WMoO₅ [Amm2, #38], +2.4% isotropic strain within the (001) plane by r2SCAN → longest O–X distance (X = first-shell neighbor) 2.480 Å, lattice strain Δd/d0 of the (001) planes -1.270 %
MgLa₂TiO₆ [P2₁/c, #14], at 6 GPa by PBE → longest O–X distance (X = first-shell neighbor) 2.060 Å, volume change -3.817 %
YLuTa₂O₈ [P2, #3], -3% strain applied along the [100] axis by PBE → longest O–X distance (X = first-shell neighbor) 2.197 Å, average Poisson strain 2.612 %
TiSi₂O₆ [C2, #5], +0.75% isotropic strain within the (001) plane by PBE → longest O–X distance (X = first-shell neighbor) 1.819 Å, lattice strain Δd/d0 of the (001) planes -0.245 %
ordered Sn₀.₂₅Si₀.₇₅O₂ [C2/m, #12], +1% isotropic strain within the (010) plane by PBEsol → longest O–X distance (X = first-shell neighbor) 2.004 Å, lattice strain Δd/d0 of the (010) planes -0.561 %
m-hafnia, +1% strain applied along the [010] axis by PBE (remark: doubtful) → longest O–X distance (X = first-shell neighbor) 2.269 Å
monoclinic aluminum niobate [C2/m, #12], +0.5% strain applied along the [001] axis by PBEsol → longest O–X distance (X = first-shell neighbor) 2.185 Å, average Poisson strain -0.145 %
titanium orthosilicate [P2, #3], -1.6% strain applied along the [010] axis by PBEsol → longest O–X distance (X = first-shell neighbor) 1.812 Å, average Poisson strain 0.055 %
Sn₇ZnO₈ [Pmm2, #25], -0.5% isotropic strain within the (001) plane by r²SCAN+D3(BJ) → longest O–X distance (X = first-shell neighbor) 2.241 Å, lattice strain Δd/d0 of the (001) planes 0.247 %
ordered Zr₀.₂₅Ti₀.₇₅O₂ [P2/m, #10], -2% isotropic strain within the (010) plane by r2SCAN → longest O–X distance (X = first-shell neighbor) 2.081 Å, lattice strain Δd/d0 of the (010) planes 1.467 %
Mg₄Zn₃O₇ [Imm2, #44] by PBE → longest O–X distance (X = first-shell neighbor) 2.180 Å
gamma-TaNO, -0.8% isotropic strain within the (001) plane by r2SCAN → longest O–X distance (X = first-shell neighbor) 1.964 Å, lattice strain Δd/d0 of the (001) planes 0.496 %
γ-lithium phosphate, -2% isotropic strain within the (001) plane by PBEsol → longest O–X distance (X = first-shell neighbor) 1.553 Å, lattice strain Δd/d0 of the (001) planes 1.508 %
H₄MnO₂Br₂ [C2/m, #12], +2% strain applied along the [010] axis by r2SCAN (remark: not the ground state) → longest O–X distance (X = first-shell neighbor) 0.976 Å, average Poisson strain -0.546 %
HfGeSi₂O₈ [Pmmm, #47], at 10 GPa by r2SCAN → longest O–X distance (X = first-shell neighbor) 1.951 Å, volume change -3.480 %
Rb₂PbO₃ [Cmc2₁, #36], -3% isotropic strain within the (001) plane by PBE → longest O–X distance (X = first-shell neighbor) 2.226 Å, lattice strain Δd/d0 of the (001) planes 1.232 %
Ta3NbO10 [Pm], at 15 GPa by PBEsol → longest O–X distance (X = first-shell neighbor) 2.162 Å, volume change -6.073 %
P₂TeO₈ [Pnnm, #58] by PBE → longest O–X distance (X = first-shell neighbor) 1.612 Å
W₂O₃S₃ [Cmm2, #35] by rev-vdW-DF2 → longest O–X distance (X = first-shell neighbor) 1.914 Å
CaZn₃O₄ [Amm2, #38], +2% isotropic strain within the (010) plane by r2SCAN → longest O–X distance (X = first-shell neighbor) 2.277 Å, lattice strain Δd/d0 of the (010) planes -2.219 %
H2PbAlO2F3 [P-1], -1.2% biaxial strain in the (001) plane by PBE → longest O–X distance (X = first-shell neighbor) 0.984 Å, lattice strain Δd/d0 of the (001) planes 0.821 %
Li₄NbCu₃O₈ [C2/m, #12], +1.5% isotropic strain within the (001) plane by PBEsol → longest O–X distance (X = first-shell neighbor) 2.188 Å, lattice strain Δd/d0 of the (001) planes -0.849 %
ordered Ge₀.₅Si₀.₅O₂ [Cmmm, #65], +1.2% strain applied along the [100] axis by PBE → longest O–X distance (X = first-shell neighbor) 1.962 Å, average Poisson strain -0.128 %
ordered Hf₀.₅Ti₀.₅MoO₄ [P2/m, #10], +1% strain applied along the [001] axis by r2SCAN → longest O–X distance (X = first-shell neighbor) 2.098 Å, average Poisson strain -0.383 %
CdZn5O6 [Cm], -2% uniaxial strain along [100] by PBE → longest O–X distance (X = first-shell neighbor) 2.204 Å, average Poisson strain 0.715 %
HfZr2O6 [Immm], at 12 GPa by PBEsol → longest O–X distance (X = first-shell neighbor) 2.164 Å, volume change -4.131 %
Al₂Ge₄O₁₁ [P-1, #2], +0.5% strain applied along the [010] axis by r²SCAN+D3(BJ) → longest O–X distance (X = first-shell neighbor) 1.944 Å, average Poisson strain -0.141 %
ZrSi₂O₆ [C222, #21], +4.5% isotropic strain within the (001) plane by PBE → longest O–X distance (X = first-shell neighbor) 1.645 Å, lattice strain Δd/d0 of the (001) planes -5.981 %
Ga2SiO5 [Pnnm] by PBE → longest O–X distance (X = first-shell neighbor) 1.910 Å
Sr₂Mn₂O₅ [Pbam, #55], -1.5% isotropic strain within the (010) plane by r2SCAN (remark: not the ground state) → longest O–X distance (X = first-shell neighbor) 2.018 Å, lattice strain Δd/d0 of the (010) planes 1.367 %
GeSi2O6 [C2], +1.6% uniaxial strain along [100] by PBEsol → longest O–X distance (X = first-shell neighbor) 1.745 Å, average Poisson strain -0.334 %
strontium hafnate [Pnma, #62], +1.2% isotropic strain within the (001) plane by PBEsol → longest O–X distance (X = first-shell neighbor) 2.096 Å, lattice strain Δd/d0 of the (001) planes -0.958 %